- amorphous In-Zn oxide (In:Zn = 1:1), metal atom (of those within 4 Å) whose 1s level changes most at an O vacancy (charge +2): r2SCAN (remark: such values missed their lab check; a learned potential made the glass; some sites include a lasting rearrangement of the glass) size of the quadrupole coupling C_Q of ⁶⁷Zn (mean over 17 sites where that is Zn) 39.3 MHz, size of the quadrupole coupling C_Q of ⁶⁷Zn (lowest of 17 sites where that is Zn) 10.1 MHz, size of the quadrupole coupling C_Q of ⁶⁷Zn (highest of 17 sites where that is Zn) 55.2 MHz, scatter (1σ) of the size of the quadrupole coupling C_Q of ⁶⁷Zn (over 17 sites where that is Zn) 15.7 MHz, size of the quadrupole coupling C_Q of ⁶⁷Zn (mean over the 7 sites where it's bonded to 3 O) 53.4 MHz, size of the quadrupole coupling C_Q of ⁶⁷Zn (mean over the 10 sites where it's bonded to 4 O) 29.5 MHz
- amorphous In-Ga-Zn oxide (In:Ga:Zn = 2:1:2), metal with a share of the trapped electrons at an O vacancy (charge 0): HSE06 on r2SCAN geometries (remark: such values missed their lab check; a learned potential made the glass; some sites may ionize in a larger cell; some sites include a lasting rearrangement of the glass) size of the quadrupole coupling C_Q of ⁶⁷Zn (mean over 12 sites where that is Zn) 26.5 MHz, size of the quadrupole coupling C_Q of ⁶⁷Zn (lowest of 12 sites where that is Zn) 11.6 MHz, size of the quadrupole coupling C_Q of ⁶⁷Zn (highest of 12 sites where that is Zn) 49.7 MHz, scatter (1σ) of the size of the quadrupole coupling C_Q of ⁶⁷Zn (over 12 sites where that is Zn) 12.0 MHz, size of the quadrupole coupling C_Q of ⁷¹Ga (mean over 16 sites where that is Ga) 19.6 MHz, size of the quadrupole coupling C_Q of ⁷¹Ga (lowest of 16 sites where that is Ga) 10.8 MHz